DFT results

ZnO (space group P63mc), basal 90° Shockley partial, Burgers vector 1/3⟨1-100⟩, line along ⟨11-20⟩, glide plane (0001), core structure: glide set, unreconstructed, dipole array with cores 15 Å apart / r²SCAN (remark: not checked against measurements; the cell has little or no gap, so it may not be converged) / smallest bond angle (at the O core) 97 degrees / largest bond angle (at the O core) 122 degrees
aluminum phosphide (AlP) (space group F-43m, #216), 90° Shockley partials, Burgers vector 1/6⟨112⟩, line along ⟨110⟩, glide plane (111), core structure: glide set, with the single-period reconstruction, dipole array with cores 19 Å apart / r²SCAN (remark: not checked against measurements; the cell has little or no gap, so it may not be converged) / smallest bond angle (at the Al core) 97 degrees / largest bond angle (at the Al core) 136 degrees
aluminum antimonide (AlSb) (space group F-43m, #216), non-dissociated screw dislocation, Burgers vector 1/2⟨110⟩, line along ⟨110⟩, core structure: glide set, reconstructed with a double period, dipole array with cores 21 Å apart / r²SCAN (remark: not checked against measurements) / smallest bond angle (at the core) 89 degrees / largest bond angle (at the core) 128 degrees / lowest change in an atom's Voronoi volume from the bulk (at the core) -3.7 % / highest change in an atom's Voronoi volume from the bulk (at the core) 8.8 %
zinc sulfide (ZnS) (space group F-43m, #216), 90° Shockley partials, Burgers vector 1/6⟨112⟩, line along ⟨110⟩, glide plane (111), core structure: glide set, unreconstructed, dipole array with cores 18 Å apart / r²SCAN (remark: not checked against measurements) / smallest bond angle (at the S core) 98 degrees / largest bond angle (at the S core) 120 degrees / lowest change in an atom's Voronoi volume from the bulk (at the S core) -3.2 % / highest change in an atom's Voronoi volume from the bulk (at the S core) 7.9 %
Si (space group Fd-3m), Lomer edge dislocation, Burgers vector 1/2⟨110⟩, line along ⟨110⟩, glide plane (001), core structure: 5/7 ring, dipole array with cores 19 Å apart / r²SCAN (remark: not checked against measurements; the crystal between the cell's cores is strongly sheared) / smallest bond angle (at the core) 96 degrees / largest bond angle (at the core) 129 degrees / lowest change in an atom's Voronoi volume from the bulk (at the core) -10.9 % / highest change in an atom's Voronoi volume from the bulk (at the core) 20.7 %